In2TeSe2 (space group I41md) by r2SCAN+rVV10 -> root-mean-square displacement of In along one axis at 0 K 0.046 Å, root-mean-square displacement of Te along one axis at 0 K 0.053 Å, root-mean-square displacement of Se along one axis at 0 K 0.048 Å
Cs3As2Cl9 (space group P-3m1, trigonal) by r2SCAN+rVV10 -> root-mean-square displacement of Cs along one axis at 0 K 0.051 Å, root-mean-square displacement of As along one axis at 0 K 0.047 Å, root-mean-square displacement of Cl along one axis at 0 K 0.066 Å
CsTmZnSe3 (space group Cmcm) by r2SCAN+rVV10 -> root-mean-square displacement of Cs along one axis at 0 K 0.049 Å, root-mean-square displacement of Tm along one axis at 0 K 0.036 Å, root-mean-square displacement of Zn along one axis at 0 K 0.048 Å, root-mean-square displacement of Se along one axis at 0 K 0.043 Å
Li7SbO6 (space group R3, rhombohedral) by r2SCAN -> root-mean-square displacement of Li along one axis at 0 K 0.080 Å, root-mean-square displacement of Sb along one axis at 0 K 0.029 Å, root-mean-square displacement of O along one axis at 0 K 0.055 Å
BaP (space group P-62m, hexagonal) by r2SCAN+rVV10 -> root-mean-square displacement of Ba along one axis at 0 K 0.041 Å, root-mean-square displacement of P along one axis at 0 K 0.058 Å
HfMoSi (space group Pnma, orthorhombic) by r2SCAN -> root-mean-square displacement of Hf along one axis at 0 K 0.028 Å, root-mean-square displacement of Mo along one axis at 0 K 0.031 Å, root-mean-square displacement of Si along one axis at 0 K 0.043 Å
BaNbO2N (space group P4mm) by r2SCAN -> root-mean-square displacement of Ba along one axis at 0 K 0.036 Å, root-mean-square displacement of Nb along one axis at 0 K 0.032 Å, root-mean-square displacement of O along one axis at 0 K 0.059 Å, root-mean-square displacement of N along one axis at 0 K 0.058 Å
MgPt3O6 (space group Cmmm, orthorhombic) by r2SCAN -> root-mean-square displacement of Mg along one axis at 0 K 0.057 Å, root-mean-square displacement of Pt along one axis at 0 K 0.024 Å, root-mean-square displacement of O along one axis at 0 K 0.048 Å
CuScSeS (space group C2/m, monoclinic) by r2SCAN -> root-mean-square displacement of Cu along one axis at 0 K 0.051 Å, root-mean-square displacement of Sc along one axis at 0 K 0.047 Å, root-mean-square displacement of Se along one axis at 0 K 0.041 Å, root-mean-square displacement of S along one axis at 0 K 0.049 Å
BiCoSeO6 (space group P-31c) by r2SCAN+U -> root-mean-square displacement of Bi along one axis at 0 K 0.032 Å, root-mean-square displacement of Co along one axis at 0 K 0.034 Å, root-mean-square displacement of Se along one axis at 0 K 0.031 Å, root-mean-square displacement of O along one axis at 0 K 0.054 Å
Ca4NiO6 (space group R-3c, rhombohedral) by r2SCAN+U -> root-mean-square displacement of Ca along one axis at 0 K 0.046 Å, root-mean-square displacement of Ni along one axis at 0 K 0.033 Å, root-mean-square displacement of O along one axis at 0 K 0.055 Å
Sr2Zr7O16 (space group R-3) by r2SCAN -> root-mean-square displacement of Sr along one axis at 0 K 0.038 Å, root-mean-square displacement of Zr along one axis at 0 K 0.032 Å, root-mean-square displacement of O along one axis at 0 K 0.054 Å
T′-La2CuO4 (space group I4/mmm) by r2SCAN -> root-mean-square displacement of La along one axis at 0 K 0.031 Å, root-mean-square displacement of Cu along one axis at 0 K 0.040 Å, root-mean-square displacement of O along one axis at 0 K 0.059 Å
palladinite (PdO) by r2SCAN -> root-mean-square displacement of Pd along one axis at 0 K 0.033 Å, root-mean-square displacement of O along one axis at 0 K 0.050 Å
Mg3Nb6O11 (space group P-3m1) by r2SCAN -> root-mean-square displacement of Mg along one axis at 0 K 0.049 Å, root-mean-square displacement of Nb along one axis at 0 K 0.030 Å, root-mean-square displacement of O along one axis at 0 K 0.052 Å
ZnCrTiS4 (space group Imma, orthorhombic) by r2SCAN -> root-mean-square displacement of Zn along one axis at 0 K 0.046 Å, root-mean-square displacement of Cr along one axis at 0 K 0.043 Å, root-mean-square displacement of Ti along one axis at 0 K 0.046 Å, root-mean-square displacement of S along one axis at 0 K 0.049 Å
ferroelectric BaAl2O4 by r2SCAN -> root-mean-square displacement of Ba along one axis at 0 K 0.039 Å, root-mean-square displacement of Al along one axis at 0 K 0.044 Å, root-mean-square displacement of O along one axis at 0 K 0.063 Å
LaGaOSe2 (space group Pca2_1, orthorhombic) by r2SCAN -> root-mean-square displacement of La along one axis at 0 K 0.034 Å, root-mean-square displacement of Ga along one axis at 0 K 0.044 Å, root-mean-square displacement of O along one axis at 0 K 0.059 Å, root-mean-square displacement of Se along one axis at 0 K 0.044 Å
Ba4LaRu3O12 (space group C2/m) by r2SCAN -> root-mean-square displacement of Ba along one axis at 0 K 0.040 Å, root-mean-square displacement of La along one axis at 0 K 0.032 Å, root-mean-square displacement of Ru along one axis at 0 K 0.032 Å, root-mean-square displacement of O along one axis at 0 K 0.064 Å
Ba2SrF6 (space group Immm, orthorhombic) by r2SCAN -> root-mean-square displacement of Ba along one axis at 0 K 0.037 Å, root-mean-square displacement of Sr along one axis at 0 K 0.041 Å, root-mean-square displacement of F along one axis at 0 K 0.066 Å
Gd3NbO7 (space group P-1, triclinic) by r2SCAN -> root-mean-square displacement of Gd along one axis at 0 K 0.031 Å, root-mean-square displacement of Nb along one axis at 0 K 0.033 Å, root-mean-square displacement of O along one axis at 0 K 0.058 Å
MnZr4(PO4)6 (space group R-3, rhombohedral) by r2SCAN+U -> root-mean-square displacement of Mn along one axis at 0 K 0.053 Å, root-mean-square displacement of Zr along one axis at 0 K 0.034 Å, root-mean-square displacement of P along one axis at 0 K 0.040 Å, root-mean-square displacement of O along one axis at 0 K 0.062 Å
CaMg5P4 (space group P-3m1, trigonal) by r2SCAN -> root-mean-square displacement of Ca along one axis at 0 K 0.052 Å, root-mean-square displacement of Mg along one axis at 0 K 0.060 Å, root-mean-square displacement of P along one axis at 0 K 0.051 Å
cubic CoGe by r2SCAN -> root-mean-square displacement of Co along one axis at 0 K 0.040 Å, root-mean-square displacement of Ge along one axis at 0 K 0.038 Å